Calculated properties

Formula  Symmetry  Theory  Density of states within about 0.2 eV of the Fermi energy [states/eV per atom]  Fermi velocity averaged over the Fermi surface [10⁵ m/s]
PbHgTe2  R-3m  DFT (PBE)  0.354  7.311